With DFT (r2SCAN), we obtain for a neutral Ge vacancy (site 5 of 5) in Ge5Se2Te3 (space group Cm) (30-atom cell) a mean outward relaxation of the nearest neighbours around the defect of 0.073 Å and a max. displacement of host atoms of 0.213 Å.
With HISS, we obtain for tetragonal RhNb5Ta4(101) surface (space group P4/mmm, tetragonal) (9.6 Å film) a mean density of states in a window of roughly ±0.2 eV centred on EF of 0.634 states/eV per atom.